Crystal & Symmetry & Functional & Volume [Å³/atom] \\
\hline
rhombohedral Sr$_{2}$MgCdSn$_{4}$O$_{12}$ & No. 146 & hybrid DFT (HSE06) & 13.3 \\
orthorhombic Sr$_{2}$SnO$_{4}$ & No. 64 & DFT (r2SCAN) & 14.9 \\
tetragonal ScAlCTe & No. 76 & DFT (r2SCAN) & 21.1 \\
Gd2Fe3Ni7 & Cmmm & DFT (r2SCAN) & 14.0 \\